Simulation summary

Task: estimate the DFT-r2SCAN result for a Ga atom (bonded to 6 O; 3.63 Å from the defect) at an O vacancy (charge 0; the missing O was bonded to 2 Ga and 2 Zn; nearest metals Ga at 1.6 Å, Ga at 1.8 Å, Zn at 2.5 Å, Zn at 2.6 Å and Zn at 2.8 Å) in amorphous Ga-Zn oxide (Ga:Zn = 2:1) (remark: such values missed their lab check; a learned potential made the glass).
Answer: quadrupole coupling C_Q of ⁷¹Ga 14.6 MHz and field-gradient asymmetry η 0.44